{"formula": "LiScCr2O8", "sg": "I-4m2, no. 119", "xc": "DFT (r2SCAN)", "electron DOS effective mass [mₑ]": 1.1, "CB effective density of states at 300 K [per cm³]": 2.8e+19, "energy distance from the lowest conduction band to the next [eV]": 0.50, "valence-band hole effective mass [mₑ]": 4.4, "hole DOS mass m_dh [mₑ]": 5.2, "hole effective density of states (Nv) at 300 K [per cm³]": 3e+20}
{"formula": "LaIrSi3", "sg": "I4mm", "xc": "DFT (r2SCAN)", "density of states at the Fermi level with spin-orbit coupling [per eV per atom]": 0.29, "cohesive energy with SOC [eV/atom]": 5.73}